Calculated properties

r²SCAN on HSE06 geometries gives the vacancy-silicon pair (V_C–Si_C) in 4H-silicon carbide (4H polytype, charge -1, spin 1/2, on the quasi-cubic site of C and the quasi-cubic site of C, about C1 symmetry, nucleus: C with 4 Si at 1.87 to 1.96 Å, 4.64 Å from the atom with the most spin, mean of 2 alike) (remark: in a test radical the isotropic part was over 25% off the all-electron value) an isotropic ¹³C hyperfine coupling constant of 59.8 MHz and a ¹³C anisotropic hyperfine parameter b (A∥ = a + 2b) of 4.67 MHz.